Computed values

Within HSE06 on r2SCAN geometries, the N PKA in silicon nitride (β-Si3N4 structure, PKA off the threefold axes with 3 Si neighbors, 182-atom supercell, 0 K, recoil away from one neighbor at ~3° to that bond axis, 54° from the direction to a bonded neighbor, 93° from the c axis, impact parameter 0.2 Å with the N atom 4.2 Å ahead, single trajectory, PKA energy 20.6 eV) (remark: not checked against measurements) is found to have an energy stored in the relaxed damage of 10.39 eV. The N PKA in aluminum nitride (P63mc) (wurtzite, PKA bonded to 4 Al, 192-atom supercell at 0 K, recoil direction [0.19 0.81 -1 0.17], 14° from the direction to a bonded neighbor, impact parameter 0.4 Å with the Al atom 1.8 Å ahead, single trajectory at a PKA energy of 61.6 eV) was studied in RPBE on r2SCAN geometries (remark: not checked against measurements), where its energy stored in the relaxed damage equals 9.17 eV. Within r²SCAN, the Si PKA in silicon carbide (P63mc) (4H polytype, PKA on one of the inequivalent sites with 4 C nearest neighbors, 192-atom supercell at 0 K, recoil away from a bonded neighbor about 3° off that bond axis, 69° from the closest bond direction, 69° from the c axis, impact parameter 1.6 Å with the C atom 3.2 Å ahead, single trajectory at a PKA energy of 24.8 eV) (remark: not checked against measurements) is found to have an energy stored in the relaxed damage of 14.27 eV. Within r2SCAN molecular dynamics, a recoiling Si atom in SiGe (F-43m) (bonded to 4 Ge, 144-atom cell at 0 K, kicked along [0.27 -0.77 1], 48° from pointing at a bonded neighbour, on a line that passes 1.0 Å from the Si atom 3.8 Å ahead) (remark: not checked against measurements) is found to have an energy stored in the relaxed damage (after a recoil of 11.9 eV) of 7.02 eV.